[B3LYP-D4/C-PCM] the second intermediate in the aqueous cleavage of the B-N bond of B(OH)2-NHB(NH2)2 (a cluster model of boron nitride) by H3PO4, 3 further explicit waters, etchant at 1 mol/L, associative path; at this point: adduct: r(B–N_leaving) = 1.642 Å
[B3LYP-D4/C-PCM] the third transition state in the aqueous cleavage of the B-N bond of B(OH)2-NHSiH3 (a cluster model of SiBN) by F⁻, 3 further explicit waters, etchant at 1 mol/L, associative path; at this point: H transfer: r(B–N_leaving) = 1.676 Å, magnitude of the unstable-mode frequency = 868 1/cm
[B3LYP-D4/C-PCM] fourth transition state in the aqueous cleavage of the B-N bond of B(OH)2-NHBH2 (a cluster model of boron nitride) by H3PO4, 3 further explicit waters, etchant at 1 mol/L, associative path; at this point: B-N breaks and H transfer: r(B–N_leaving) = 1.938 Å, magnitude of the unstable-mode frequency = 258 1/cm
[B3LYP-D4/C-PCM] the second transition state in the aqueous cleavage of the B-N bond of B(NH2)(OH)-NHB(NH2)2 (a cluster model of boron nitride) by HF2⁻, 3 further explicit waters, etchant at 1 mol/L, associative path; at this point: H transfer: r(B–N_leaving) = 1.557 Å, magnitude of the unstable-mode frequency = 973 1/cm
[ωB97X-D3(BJ)] BBr3 + SiH3N(CH3)2 → BBr2N(CH3)2 + SiH3Br (gas-phase ligand exchange): B-N bond length in the first product (bond formed by the reaction) = 1.39 Å, Mayer bond order of the new B-N bond in the first product = 1.54, first product's Hirshfeld charge on boron = 0.12 e, Si–Br internuclear separation for the new bond in the second-listed product = 2.21 Å, Mayer bond order (MBO) of the newly formed Si–Br bond in the second product = 1.13, Hirshfeld charge on Si in the second product = 0.31 e
[B3LYP-D4/C-PCM] intermediate in the aqueous cleavage of the B-N bond of B(OH)2-NHBH2 (a cluster model of boron nitride) by water, 3 further explicit waters, in pure water, associative path; at this point: adduct: r(B–N_leaving) = 1.515 Å
[ωB97X-D3(BJ)] gaseous B(NCO)3⁻, doublet, anion of: tris(isocyanato)borane: center-to-ligand B-N separation = 1.473 Å, N–B–N valence angle = 116 degrees
[B3LYP-D4/C-PCM] first intermediate in the aqueous cleavage of the B-N bond of B(OH)2-NHSiH3 (a cluster model of SiBN) by acid hydrolysis with H3O⁺, 3 further explicit waters, etchant at 1 mol/L, associative path; at this point: adduct: r(B–N_leaving) = 1.625 Å
[ωB97X-D3(BJ)] the reactant complex of the gas-phase ligand exchange Ru(Me-amd)2(CO)2 + BH3 → RuH(Me-amd)(CO)2 + BH2N(C(CH3)(NCH3))(CH3), singlet; Me-amd: N,N'-dimethylacetamidinate: distance between the B and N atoms that become bonded in the reaction = 1.64 Å, boron-nitrogen bond order from Mayer analysis for the bond that the reaction forms = 0.67
[B3LYP-D4/C-PCM] second intermediate in the aqueous cleavage of the B-N bond of B(OH)2-NHB(NH2)2 (a cluster model of boron nitride) by OH⁻, 3 further explicit waters, etchant at 1 mol/L, associative path; at this point: adduct: r(B–N_leaving) = 1.700 Å
[B3LYP-D4/C-PCM] third transition state in the aqueous cleavage of the B-N bond of B(OH)2-NHBH2 (a cluster model of boron nitride) by HF2⁻, 3 further explicit waters, etchant at 1 mol/L, associative path; at this point: B-N breaks: r(B–N_leaving) = 1.876 Å, magnitude of the unstable-mode frequency = 196 1/cm
[PBE0-D3(BJ)] gaseous B(NMe2)(OiPr)2: central-atom-to-ligand B-N distance = 1.410 Å, central-atom-to-ligand B-O distance = 1.380 Å, IAO charge on the central B = 0.56 e, QTAIM charge on the central B = 2.33 e